DFT results

gallium phosphide (GaP) (#166), (11-20) face, 7.8 Å film
functional: PBE
calculated energy gap: 1.0 eV
expt.: bulk GaP (phase not stated): band gap 2.3 eV (rounded value)

wurtzite HgTe
functional: r2SCAN+rVV10
calculated energy gap: 0.0 eV
expt.: HgTe (F-43m): band gap 0.0 eV (300 K)

SnGe3AsS2Cl (#6), nanosheet, 1 layer
functional: rev-vdW-DF2
calculated energy gap: 0.1 eV

PbGe2Si9C12 (#156)
functional: GFN1-xTB (tight binding)
calculated energy gap: 2.1 eV

In2AlP2As (#156), (11-20) face, 8.3 Å film
functional: PBE0@PBE
calculated energy gap: 2.7 eV

ScInS3 (Cm), (010) surface, 7.6 Å film
functional: r2SCAN
calculated energy gap: 1.9 eV

Sn2SbBr (#166)
functional: PBE0
calculated energy gap: 0.6 eV

ordered Sn0.5Ge0.5Se (#26)
functional: LDA
calculated energy gap: 0.6 eV

GaAl3As4 (Cm), (010) surface, 4.0 Å film
functional: HSE06@PBE
calculated energy gap: 2.7 eV
expt.: bulk Ga0.25Al0.75As (alloy, F-43m): band gap 2.0 eV (300 K, indirect, Schottky barrier photoresponse)

ZnWO4 (C2/c), sheet, 1 layer
functional: r2SCAN0
calculated energy gap: 6.0 eV

WSeTe (P63mc), sheet, 2 layers
functional: HSE06@PBE
calculated energy gap: 1.3 eV

B3As2Sb (#156), (11-20) face, 5.2 Å film
functional: HSEsol
calculated energy gap: 0.0 eV

As4S4TeSe (Imm2)
functional: PBE0@PBE
calculated energy gap: 2.8 eV

zinc blende Si0.5Ge0.5 (#216)
functional: r2SCAN
calculated energy gap: 0.8 eV
expt.: Si0.5Ge0.5 (alloy, amorphous): optical gap 1.43 eV (film, hydrogenated a-Si,Ge:H, about 50 at.% Ge, magnetron sputtered, Tauc plot)

W4S7Te (Cm)
functional: WC
calculated energy gap: 0.9 eV

scandium thallium selenide (ScTlSe2) (#166), (11-20) face, 3.9 Å film
functional: GLLB-SC
calculated energy gap: 3.7 eV